gaseous SeMe, name: methylselenium / ωB97M-V//ωB97X-D3(BJ) / energy change on structural relaxation of the cation after vertical ionization -0.03 eV / anion energy change on optimisation from the neutral molecule's geometry -0.03 eV
lithium tantalate (LiTaO3) (space group #161), structure type LiNbO3, tensile axis ∥ [10-1-1], other σ_ij = 0 / r²SCAN (remark: this method missed its lab check) / theoretical tensile strength, taken at the first true-stress peak 10.6 GPa / ratio of theoretical strength to Young's modulus (σ_th/E) 0.042
an isolated pair of neutral N and Lu atoms, lowest electronic state found, spin-unrestricted / scalar-relativistic MP2 (remark: less sure, as one determinant describes the pair poorly; unlike r2SCAN's) / N_α − N_β at R = 1.1 Å 2 / N_α − N_β at R = 1.2 Å 2 / N_α − N_β at R = 1.4 Å 0.00
Ga-doped wurtzite Al0.67Sc0.33N with Ga on 25% of cation sites, σ = 0, Al20Sc16Ga12N48 SQS (one configuration), homogeneous P reversal, wurtzite → h-BN-like → inverted wurtzite / r²SCAN+rVV10 / V‡ per cation site 22.40 Å^3 / axial ratio c/a of the saddle-point configuration 1.274 / calculated band gap (at the transition state) 2.1 eV